DFT results

Within r2SCAN, harmonic, BaS₂ (barium disulfide) in I4/mcm, No. 140 (element: Ba) is found to have a single-axis r.m.s. atomic displacement √⟨u²⟩ of Ba at T = 298 K (r2SCAN meta-GGA) of 0.108 angstrom.
MoAgAsS in P3m1 was studied in r2SCAN+rVV10, where its calculated band gap Eg equals 0.28 eV.
SrAgNbO4 in P1 was studied in r2SCAN, where its volume equals 14.6 Å³ per atom.
Within r2SCAN+rVV10, Te₄VZr in P-1, No. 2 (remark: the magnetic order is undecided) is found to have a magnetic moment of 0.25 Bohr magnetons per atom.
Ca2MnV3O6 in C2/m was studied in HSE06, where its calculated band gap Eg equals 2.60 eV.
Within r2SCAN, Ba₄Hf₃O₂₃Ta₈ in P-3m1, No. 164 is found to have a calculated density of 9.57 g/cm3, a formation energy ΔEcp relative to the most competing phases of 51 meV per atom and a cohesive energy of the solid of 7.24 eV/atom.
TaMn7Ni8As8 in F-43m was studied in r2SCAN, where its formation enthalpy equals -0.42 eV/atom.
B₃CsF₁₂Mg in R3c, No. 161 was studied in G0W0@r2SCAN, where its offset of the lowest direct bandgap above the fundamental bandgap in one-shot GW before excitonic corrections equals 0.00 eV.